DFT results

Within Stillinger-Weber (force field), monoclinic ordered CdTe0.25Se0.5S0.25 (space group Pm, No. 6) is found to have a Cd2SeS–Cd2TeSe mixing energy (P3m1 endmembers as reference) of 4.699 meV atom⁻¹.